{"compound": "WSbO4", "space_group": "Pnc2", "system": "on the lattice of WBiO4", "method": "r²SCAN", "remark": "doubtful: two programs disagree under PBEsol", "mean distance to the closest neighbouring atom [Å]": 1.868, "average Sb-site bond length (6 nearest neighbors) [Å]": 2.557}
{"compound": "Ca2VN3", "space_group": "C2/c", "system": "on the lattice of Ca2NbN3", "method": "HSE", "mean distance to the closest neighbouring atom [Å]": 1.993, "average V-site bond length (5 nearest neighbors) [Å]": 2.013}
{"compound": "cubic AsCu₃S₄", "space_group": "#215", "system": "uniaxial ε_[110] = +2%, ε⊥ = 0", "method": "r²SCAN", "mean distance to the closest neighbouring atom [Å]": 2.285, "distance from arsenic to the closest atom in its first coordination shell [Å]": 2.304, "d_max from As to its first coordination shell [Å]": 2.327}
{"compound": "tetragonal WO3", "space_group": "P4/ncc", "system": "+1% biaxial strain in the (001) plane", "method": "r²SCAN", "remark": "doubtful", "mean distance to the closest neighbouring atom [Å]": 1.820, "distance from oxygen to the closest atom in its first coordination shell [Å]": 1.741}